DFT results

Task: estimate the DD-r²SCANH with spin-orbit coupling result for GeSeS [C2/c].
Answer: DD-r2SCANH minimum direct gap minus fundamental gap 0.06 eV

Q: What does DD-r²SCANH with spin-orbit coupling give for rhombohedral WBiBaTlO6 [R3, No. 146]?
A: The DD-r2SCANH minimum direct gap minus fundamental gap is 0.07 eV.

Task: estimate the DD-r²SCANH with spin-orbit coupling result for tetragonal Al2GaInSb4 [I-42m, No. 121].
Answer: DD-r2SCANH minimum direct gap minus fundamental gap 0.14 eV

Task: estimate the DD-r²SCANH with spin-orbit coupling result for orthorhombic Ba4Al6O14 [Fmm2, No. 42].
Answer: DD-r2SCANH minimum direct gap minus fundamental gap 0.04 eV

Q: What does DD-r²SCANH with spin-orbit coupling give for rhombohedral cesium aluminum tungstate [R-3m, No. 166]?
A: The DD-r2SCANH minimum direct gap minus fundamental gap is 0.00 eV.

Q: What does DD-r²SCANH with spin-orbit coupling give for orthorhombic CO2TeF6 [Cmmm, No. 65]?
A: The DD-r2SCANH minimum direct gap minus fundamental gap is 0.12 eV.

Q: What does DD-r²SCANH with spin-orbit coupling give for BaCu2GeSe2S2 [Ama2]?
A: The DD-r2SCANH minimum direct gap minus fundamental gap is 0.20 eV.

Task: estimate the DD-r²SCANH with spin-orbit coupling result for tetragonal Al2InSb3 [P-4m2, No. 115].
Answer: DD-r2SCANH minimum direct gap minus fundamental gap 0.00 eV

Q: What does DD-r²SCANH with spin-orbit coupling give for tetragonal germanium disulphide [I-42d, No. 122]?
A: The DD-r2SCANH minimum direct gap minus fundamental gap is 0.19 eV.

Q: What does DD-r²SCANH with spin-orbit coupling give for tetragonal TiTl4O4 [I-4, No. 82]?
A: The DD-r2SCANH minimum direct gap minus fundamental gap is 0.22 eV.

Q: What does DD-r²SCANH with spin-orbit coupling give for cubic PbBa3Se4 [Pm-3m, No. 221]?
A: The DD-r2SCANH minimum direct gap minus fundamental gap is 0.00 eV.

Q: What does DD-r²SCANH with spin-orbit coupling give for orthorhombic ZnYCsTe3 [Cmcm, No. 63]?
A: The DD-r2SCANH minimum direct gap minus fundamental gap is 0.03 eV.